DFT results

tetragonal TiW2O6 [P4_2/mnm] by DFT (r2SCAN) → density 8.69 g/cm3, energy relative to competing phases 61 meV per atom, E_coh per atom 6.63 eV per atom, N(E_F) 0.32 per eV per atom